Computed values

According to DFT-r2SCAN, Ti2Pr2O5S2 [I4/mmm] has an ε_inf of 6.20, a lowest optic-mode frequency ω_opt,min of 44 cm^-1, a highest Γ-point phonon frequency including LO–TO splitting of 1027 cm^-1, a largest principal refractive index of 2.50 and a largest principal component of the Born dynamical charge on titanium of 7.10 e.
At the DFT-r2SCAN level, BaB2Se6 [Cmce] shows an ε_inf of 5.93.
According to DFT-r2SCAN, PbB2O4 [R-3] has an ε_inf of 3.40, a lowest zone-centre optical mode frequency of 37 cm^-1 and a highest Γ-point phonon frequency including LO–TO splitting of 1499 cm^-1.
According to DFT-r2SCAN, Ga2SrSe4 [I422] has an ε_inf of 5.89.
At the DFT-r2SCAN level, GaNaCl4 [I-42m] shows an ε_inf of 2.64.
At the DFT-r2SCAN level, LiKO [P63/mmc] shows an ε_inf of 2.91, a lowest zone-centre optical mode frequency of 102 cm^-1, a highest Γ-point phonon frequency including LO–TO splitting of 593 cm^-1, a lowest IR-active phonon frequency of 169 cm^-1 and a static birefringence of 0.87.
At the DFT-HSE06 level, Hg2CaB6O12 [P-1] shows an ε_inf of 2.76.
According to DFT-r2SCAN, CsRbO2 [Pmmn] has an ε_inf of 2.78, a lowest zone-centre optical mode frequency of 27 cm^-1 and a highest Γ-point phonon frequency including LO–TO splitting of 823 cm^-1.